Computed values

Compound  Case  Theory  Remark  Shear DW width (FK model) [nm]
stack of two antiparallel HfS2 monolayers slipping from the AbC AcB to the AbC BaC stacking sequence  atomic planes listed from the bottom, A/B/C for anions and a/b/c for cations  rev-vdW-DF2  the same calculation in r2SCAN+rVV10 missed its lab check; sensitive to the choice of valence shells  4.78
a bilayer of α-In2Se3 (fourfold side up) on α-In2Se3 (fourfold side down) sliding from AbBcA BaCcB to AbBcA CbAaC stacking  at -1% biaxial strain, sites lettered from the bottom, anions in capitals  DFT-LDA  the same calculation in r2SCAN+rVV10 missed its lab check; a layer's own planes slip at some shifts, so it may keep its form only by symmetry  3.20
a parallel bilayer of H-MoTe2 sliding from AbA BcB to AbA CaC stacking  at -2% biaxial strain, sites lettered from the bottom, anions in capitals  DFT-LDA  the same calculation in r2SCAN+rVV10 missed its lab check  3.45
a parallel bilayer of InSe sliding from AbbA BccB to AbbA CaaC stacking  at -1% biaxial strain, sites lettered from the bottom, anions in capitals  optB86b-vdW  the same calculation in r2SCAN+rVV10 missed its lab check; sensitive to the choice of valence shells  3.47